Calculated properties

Q: What does r²SCAN give for RhSbS [Pbca, #61]?
A: The V_zz(Rh) is -3.37 ×10²¹ V/m², the (V_xx − V_yy)/V_zz at the Rh site is 0.31, the V_zz(Sb) is 36.6 ×10²¹ V/m², the (V_xx − V_yy)/V_zz at the Sb site is 0.10, the Sb quadrupolar coupling constant C_Q (absolute value) is 481 MHz and the maximum antimony nuclear quadrupole resonance (NQR) frequency is 144 MHz.

Q: What does r²SCAN give for ErCoSi2 [Cmcm, #63]?
A: The V_zz(Co) is -0.65 ×10²¹ V/m², the (V_xx − V_yy)/V_zz at the Co site is 0.65, the Co quadrupolar coupling constant C_Q (absolute value) is 6.59 MHz and the maximum cobalt nuclear quadrupole resonance (NQR) frequency is 1.35 MHz.